DFT results

Compound, System, Method, Remark, log₁₀ of the forward reaction rate (s⁻¹) including zero-point energy at 125 °C, log₁₀ of the forward reaction rate (s⁻¹) including zero-point energy at 400 °C, "log10 of the reverse-reaction rate per second with zero-point vibrational energy correction, 125 °C", "log10 of the reverse-reaction rate per second with zero-point vibrational energy correction, 400 °C"
Si dangling bond (backed by two Si and one O) near the interface of SiO2 on Si(001) (model 3), "0.7 Å into the Si from interface 2, total charge 0, reaction: Si• + H2 → Si-H + H", r2SCAN + transition-state theory with a kT/h prefactor, "one path at one site in one model; the released atom ends up bonded, not free; the same calculation in HSE06 missed its lab check", 9.1, 10.9, 8.6, 10.6
"near-interface trivalent carbon defect (C in place of a top-layer Si, bound to three C) in model 4 of the polar-face SiO2/4H-SiC stack", "0.9 Å into the 4H-SiC from interface 1, the Si face, (0001), of 4H-SiC against SiO2, total charge 0, reaction: C-H + H′2 → C-H′ + HH′", r2SCAN+rVV10 + transition-state theory with a kT/h prefactor, one path at one site in one model; the same calculation in HSE06 missed its lab check, -38.1, -17.0, -38.1, -17.0